* o-SiP₂ (Pnma, no. 62), at 300 kelvin: r2SCAN+rVV10 single-grain lattice thermal conductivity κl (a axis, 100 nm grain) 6.7 W/(m K), phonon thermal conductivity in the b direction inside one 100 nm grain 39 W/(m K), c-axis lattice thermal conductivity of a single 100 nm grain 1.1 W/(m K)
* ZrNb₃O₆ (R3̄, no. 148), at 300 kelvin: r2SCAN single-grain lattice thermal conductivity κl (a axis, 100 nm grain) 5.2 W/(m K), phonon thermal conductivity in the b direction inside one 100 nm grain 5.2 W/(m K), c-axis lattice thermal conductivity of a single 100 nm grain 6.2 W/(m K)
* BiMnInO₆ (P3̄1c, no. 163), at 300 kelvin: r2SCAN+U single-grain lattice thermal conductivity κl (a axis, 100 nm grain) 5.5 W/(m K), phonon thermal conductivity in the b direction inside one 100 nm grain 5.5 W/(m K), c-axis lattice thermal conductivity of a single 100 nm grain 5.9 W/(m K)
* SrAl₂Te₂Se₂ (Cccm, no. 66), at 300 kelvin: r2SCAN+rVV10 single-grain lattice thermal conductivity κl (a axis, 100 nm grain) 1.5 W/(m K), phonon thermal conductivity in the b direction inside one 100 nm grain 0.72 W/(m K), c-axis lattice thermal conductivity of a single 100 nm grain 0.63 W/(m K)
* CaSeO₃ (Pnma, no. 62), at 300 kelvin: r2SCAN single-grain lattice thermal conductivity κl (a axis, 100 nm grain) 3.4 W/(m K), phonon thermal conductivity in the b direction inside one 100 nm grain 4.2 W/(m K), c-axis lattice thermal conductivity of a single 100 nm grain 3.9 W/(m K)
* Be₂TeS (I4̄2d, no. 122), at 300 kelvin: r2SCAN single-grain lattice thermal conductivity κl (a axis, 100 nm grain) 9.8 W/(m K), phonon thermal conductivity in the b direction inside one 100 nm grain 9.8 W/(m K), c-axis lattice thermal conductivity of a single 100 nm grain 11 W/(m K)
* BaLa₂ZnO₅ (I4/mcm, no. 140), at 300 kelvin: r2SCAN single-grain lattice thermal conductivity κl (a axis, 100 nm grain) 2.0 W/(m K), phonon thermal conductivity in the b direction inside one 100 nm grain 2.0 W/(m K), c-axis lattice thermal conductivity of a single 100 nm grain 2.2 W/(m K)
* Li₈GeO₆ (P6₃cm, no. 185), at 300 kelvin: r2SCAN single-grain lattice thermal conductivity κl (a axis, 100 nm grain) 5.2 W/(m K), phonon thermal conductivity in the b direction inside one 100 nm grain 5.2 W/(m K), c-axis lattice thermal conductivity of a single 100 nm grain 4.7 W/(m K)